DFT results

Within r²SCAN+rVV10, Rb4Ge2Sb2OS7I2 in P1 is found to have an energy of formation of -1.01 eV/atom. Within r²SCAN+rVV10, Ge4MgTe5 in R-3m, No. 166 is found to have an energy of formation of -0.20 eV/atom. Within HSE06, CaLa2ZnTi2O9 in P21/c is found to have an energy of formation of -3.16 eV/atom. F2InLi in I4/mcm, No. 140 was studied in r²SCAN+rVV10, where its energy of formation equals -2.46 eV/atom. Within r2SCAN, NbO4V in I4_1md, No. 109 is found to have an energy of formation of -2.83 eV/atom. Sr3Pd2S in Cmmm was studied in r2SCAN, where its energy of formation equals -1.17 eV/atom. Within r2SCAN, V2WRe in P42/mmc is found to have an energy of formation of -0.17 eV/atom. Ga2HgTe2 in P-6m2, No. 187 was studied in r²SCAN+rVV10, where its energy of formation equals -0.28 eV/atom. Within r2SCAN, CaNi2Th2 in P-6m2, No. 187 is found to have an energy of formation of -0.15 eV/atom. Dy4MgScAlZrO12 in P-1 was studied in r²SCAN+rVV10, where its energy of formation equals -3.76 eV/atom. Within HSE06, KO2Tm in P6_3/mmc, No. 194 is found to have an energy of formation of -2.89 eV/atom. Within r²SCAN+U, Bi3Fe2GaO9 in Cc, No. 9 is found to have an energy of formation of -1.60 eV/atom. Within r²SCAN+rVV10, Ba4S4SnTe in P1, No. 1 is found to have an energy of formation of -1.95 eV/atom. Ga2Ge2Ir2RuZn in Pnn2, No. 34 was studied in r2SCAN, where its energy of formation equals -0.37 eV/atom. Within r2SCAN, B2BeS4 in I-4, No. 82 is found to have an energy of formation of -0.67 eV/atom. Br2CsInO4W in C2/m, No. 12 was studied in HSE06, where its energy of formation equals -1.86 eV/atom.